triclinic CaMn23F48 (P1, triclinic)
functional: r2SCAN+U
shear modulus μ: 25 GPa
Young's modulus (Y): 67 GPa

triclinic Na6Mo10O33 (P-1, triclinic)
functional: r²SCAN
shear modulus μ: 22 GPa
Young's modulus (Y): 55 GPa

tetragonal Ca2NiAl4Sn2 (I4/mmm, tetragonal)
functional: r²SCAN
shear modulus μ: 41 GPa
Young's modulus (Y): 101 GPa

tetragonal MgHg2 (I4/mmm, tetragonal)
functional: GGA-PBEsol
shear modulus μ: 15 GPa
Young's modulus (Y): 42 GPa

trigonal Ni3O(OH)4 (P-3m1, trigonal)
functional: r2SCAN+U+rVV10
shear modulus μ: 47 GPa
Young's modulus (Y): 118 GPa

orthorhombic LaIrCu (Imma, orthorhombic)
functional: r²SCAN
shear modulus μ: 38 GPa
Young's modulus (Y): 103 GPa

orthorhombic ErAsSe (Pnma, orthorhombic)
functional: r2SCAN+rVV10
shear modulus μ: 59 GPa
Young's modulus (Y): 143 GPa

Al2CTe (I-42d)
functional: r²SCAN
shear modulus μ: 60 GPa
Young's modulus (Y): 148 GPa

rhombohedral Hg4In5Se (R-3m, rhombohedral)
functional: r2SCAN+rVV10
shear modulus μ: 13 GPa
Young's modulus (Y): 35 GPa

Zr2VAl3 (P63/mmc)
functional: r²SCAN
shear modulus μ: 91 GPa
Young's modulus (Y): 217 GPa

monoclinic Hf8C2N3 (C2/m, monoclinic)
functional: r²SCAN
shear modulus μ: 112 GPa
Young's modulus (Y): 283 GPa

monoclinic TaWB (Cm, monoclinic)
functional: r²SCAN
shear modulus μ: 191 GPa
Young's modulus (Y): 473 GPa

orthorhombic Ca2MgBi2 (Cmc21, orthorhombic)
functional: r2SCAN+rVV10
shear modulus μ: 21 GPa
Young's modulus (Y): 52 GPa

triclinic Zr7Ta8ReC16 (P-1, triclinic)
functional: GGA-PBEsol
shear modulus μ: 205 GPa
Young's modulus (Y): 498 GPa

monoclinic NaSn(HPO4)F (P21/c, monoclinic)
functional: r2SCAN+rVV10
shear modulus μ: 22 GPa
Young's modulus (Y): 55 GPa

monoclinic Sc5SiTe5 (C2/m, monoclinic)
functional: r²SCAN
shear modulus μ: 39 GPa
Young's modulus (Y): 95 GPa

orthorhombic Lu2Pt (Pnma, orthorhombic)
functional: r2SCAN+rVV10
shear modulus μ: 29.6 GPa
Young's modulus (Y): 80.1 GPa

Y4As3S (I4/mmm)
functional: r²SCAN
shear modulus μ: 60 GPa
Young's modulus (Y): 146 GPa

chalcopyrite CuGaTe2 (I-42d)
functional: r2SCAN+rVV10
shear modulus μ: 28 GPa
Young's modulus (Y): 73 GPa
experiment: Young's modulus 60.4 GPa (chalcopyrite, ultrasound)

cubic RaRuO3 (Pm-3m, cubic)
functional: r²SCAN
shear modulus μ: 96 GPa
Young's modulus (Y): 241 GPa

tetragonal SrTi2Nb2O6 (P4/mmm, tetragonal)
functional: r2SCAN+U
shear modulus μ: 103 GPa
Young's modulus (Y): 263 GPa

tetragonal Sr2CuAl7 (I4/mmm, tetragonal)
functional: r²SCAN
shear modulus μ: 46 GPa
Young's modulus (Y): 110 GPa

monoclinic Cs2(OH)Cl (P21/m, monoclinic)
functional: r2SCAN+rVV10
shear modulus μ: 6 GPa
Young's modulus (Y): 15 GPa

orthorhombic hafnium pentatelluride (Cmcm, orthorhombic)
functional: r2SCAN+rVV10
shear modulus μ: 13 GPa
Young's modulus (Y): 33 GPa

orthorhombic Ba2MoO5 (Pnma, orthorhombic)
functional: r2SCAN+rVV10
shear modulus μ: 48 GPa
Young's modulus (Y): 124 GPa

tetragonal RbCu4Se3 (P4/mmm, tetragonal)
functional: r2SCAN+rVV10
shear modulus μ: 18 GPa
Young's modulus (Y): 49 GPa

cubic Sr8Al7 (P213, cubic)
functional: r²SCAN
shear modulus μ: 20 GPa
Young's modulus (Y): 49 GPa

cubic Sm2V2O7 (Fd-3m, cubic)
functional: r2SCAN+U
shear modulus μ: 88 GPa
Young's modulus (Y): 230 GPa

rhombohedral Pd23CuSb12Te12 (R3, rhombohedral)
functional: r²SCAN
shear modulus μ: 27 GPa
Young's modulus (Y): 75 GPa

tetragonal CeMnSi (P4/nmm, tetragonal)
functional: r²SCAN
shear modulus μ: 48 GPa
Young's modulus (Y): 115 GPa

Zr2Pd2Ag (I4/mmm)
functional: r²SCAN
shear modulus μ: 49 GPa
Young's modulus (Y): 132 GPa

rhombohedral Ni4Ga3Si (R3, rhombohedral)
functional: r²SCAN
shear modulus μ: 81 GPa
Young's modulus (Y): 211 GPa